Calculated properties

monoclinic HgNa₂CsF₆ [C2/m, monoclinic] by DFT-r2SCAN => magnitude of the spin contribution to the mercury magnetic moment in the presence of SOC 0.33 μ_B